First-principles data

| Compound | Space group | Case | Functional | Result | measured |
|---|---|---|---|---|---|
| 2H-NbS2 | P63/mmc | - | SCAN+rVV10 | density of states within about 0.4 eV of the Fermi energy 0.690 states/eV per atom | - |
| Nb$_{2}$Mn$_{3}$Ge | R$\bar{3}$m | - | SOGGA | density of states within about 0.4 eV of the Fermi energy 1.044 states/eV per atom; spin polarization near E$_{F}$ 43.86 %; maximum local spin moment 1.085 μ_B | - |
| A15 triniobium aluminide | - | lutetium-on-niobium substitution, 16.7% Lu substitution | MVS | density of states within about 0.4 eV of the Fermi energy 1.101 states/eV per atom | - |
| TaW$_{2}$Mo$_{5}$ | I4/mmm | neutral tungsten on the tantalum site, 32-atom host supercell | r²SCAN+SOC | density of states within about 0.4 eV of the Fermi energy 0.457 states/eV per atom | - |
| YCuSi | Pmmm | germanium-on-silicon substitution, substitution level 1/8 | SOGGA | density of states within about 0.4 eV of the Fermi energy 0.511 states/eV per atom | - |
| La$_{2}$CoPdC | P4/mmm | cadmium-on-palladium substitution, substitution level 1/6 | r²SCAN-L | density of states within about 0.4 eV of the Fermi energy 0.568 states/eV per atom | - |
| CuAl2-type AgIn$_{2}$ | - | - | DFT-PBEsol | density of states within about 0.4 eV of the Fermi energy 0.389 states/eV per atom | - |
| Ta$_{4}$AlSi | P4/mcc | neutral boron interstitial, 24-atom host supercell | DFT (LDA) | density of states within about 0.4 eV of the Fermi energy 0.576 states/eV per atom | - |
| NbSnS$_{2}$Se$_{2}$ | C2/m | - | DFT-r2SCAN | density of states within about 0.4 eV of the Fermi energy 0.310 states/eV per atom | - |
| BaIrGe | P2$_{1}$3 | cesium-on-barium substitution, substitution level 1/8 | DFT-PBEsol | density of states within about 0.4 eV of the Fermi energy 0.612 states/eV per atom | - |
| Y$_{6}$Rh$_{5}$Ga | Immm | - | N12 | density of states within about 0.4 eV of the Fermi energy 0.571 states/eV per atom | - |
| Ti$_{2}$Ta$_{2}$AlC$_{3}$ | P3m1 | nitrogen-on-carbon substitution (site 2 of 6), 4.17% N substitution | DFT-HSE06 | density of states within about 0.4 eV of the Fermi energy 0.222 states/eV per atom | - |
| ZrAgZn$_{2}$ | P4/mmm | aluminum-on-zinc substitution, substitution level 1/16 | DFT-PBEsol | density of states within about 0.4 eV of the Fermi energy 0.535 states/eV per atom | - |
| Sc$_{8}$C$_{3}$Se$_{3}$O | R$\bar{3}$m | boron-on-carbon substitution, substitution level 1/6 | DFT-r2SCAN | density of states within about 0.4 eV of the Fermi energy 0.349 states/eV per atom | - |
| WNi3 | Pm-3n | Pt substituting for Ni, 4.17% Pt | DFT-HSE06 | density of states within about 0.4 eV of the Fermi energy 0.338 states/eV per atom | - |
| Ta2GaC MAX phase | P63/mmc | Li substituting for Ga, 1 in 8 | r²SCAN+rVV10 | density of states within about 0.4 eV of the Fermi energy 0.328 states/eV per atom | - |
| ZrTaSeTe$_{3}$ | P3m1 | neutral tantalum on the zirconium site, 24-atom host supercell | r²SCAN+rVV10 | density of states within about 0.4 eV of the Fermi energy 0.470 states/eV per atom | - |
| Pt$_{10}$PbGeP$_{2}$ | I4/mmm | - | BLYP | density of states within about 0.4 eV of the Fermi energy 0.407 states/eV per atom | - |
| La$_{2}$CuZn$_{4}$Al$_{3}$ | P$\bar{4}$m2 | neutral zinc vacancy (site 2 of 3), 30-atom host supercell | BLYP | density of states within about 0.4 eV of the Fermi energy 0.567 states/eV per atom | - |
| D022 titanium trialuminide | - | manganese-on-titanium substitution, substitution level 1/9 | DFT-r2SCAN | density of states within about 0.4 eV of the Fermi energy 0.420 states/eV per atom; spin polarization near E$_{F}$ 0.86 %; maximum local spin moment 2.918 μ_B | - |
| TaW$_{3}$ | P4/mmm | titanium-on-tungsten substitution (next to 8 W), substitution level 1/24 | DFT-HSE06 | density of states within about 0.4 eV of the Fermi energy 0.378 states/eV per atom | - |
| 1T-PtSe2 | P-3m1 | B substituting for Pt, 1 in 9 | GFN1-xTB (tight binding) | density of states within about 0.4 eV of the Fermi energy 0.348 states/eV per atom | - |
| La6Pt4NiAuIn6 | P-62m | - | DFT-HSE06 | density of states within about 0.4 eV of the Fermi energy 0.549 states/eV per atom; ΔH$_{mix}$ relative to La$_{3}$Pt$_{2}$NiIn$_{3}$ (P$\bar{6}$2m) and La$_{3}$Pt$_{2}$AuIn$_{3}$ (P$\bar{6}$2m) -1.205 meV per atom | - |
| WV2O6 | P42/mnm | N substituting for O (site 2 of 2), 8.33% N | LAK | density of states within about 0.4 eV of the Fermi energy 0.250 states/eV per atom; spin polarization near E$_{F}$ 99.90 %; total magnetic moment per cell 7 μ_B; maximum local spin moment 1.784 μ_B | - |
| IrCuAl$_{6}$ | P4/mmm | neutral aluminum on the iridium site, 32-atom host supercell | DFT-PBEsol | density of states within about 0.4 eV of the Fermi energy 0.370 states/eV per atom | - |
| Ga$_{6}$N$_{3}$P$_{2}$As | Pm | neutral nitrogen vacancy (site 2 of 3), 24-atom host supercell | HSE12s | density of states within about 0.4 eV of the Fermi energy 0.085 states/eV per atom | - |
| Hf2ZrVS8 | P2/m | N substituting for S (next to 2 Hf and 1 V), 1 in 16 | rVV10 | density of states within about 0.4 eV of the Fermi energy 0.182 states/eV per atom; spin polarization near E$_{F}$ 66.98 %; total magnetic moment per cell 1 μ_B; maximum local spin moment 0.895 μ_B | - |
| CdBi2 | I4122 | Ga substituting for Cd, 1 in 8 | DFT-PBEsol | density of states within about 0.4 eV of the Fermi energy 0.229 states/eV per atom | - |
| Th3P4-type Np$_{3}$As$_{4}$ | I$\bar{4}$3d | - | DFT-HSE06 | density of states within about 0.4 eV of the Fermi energy 0.183 states/eV per atom; spin polarization near E$_{F}$ 50.46 %; maximum local spin moment 3.020 μ_B | ordered moment 1.7 μB (for Np, 0 K, Mössbauer spectroscopy) |
| Mg$_{3}$Ga | P$\bar{6}$m2 | neutral magnesium self-interstitial, 48-atom host supercell | DFT-PBEsol | density of states within about 0.4 eV of the Fermi energy 0.392 states/eV per atom | - |
| ScPd2Cu | P4/mmm | Zn substituting for Pd, 1 in 16 | DFT-PBEsol | density of states within about 0.4 eV of the Fermi energy 0.484 states/eV per atom | - |
| GeSi$_{13}$C$_{2}$ | Cm | phosphorus-on-silicon substitution (site 1 of 10), substitution level 1/26 | DFT-PBEsol | density of states within about 0.4 eV of the Fermi energy 0.152 states/eV per atom | - |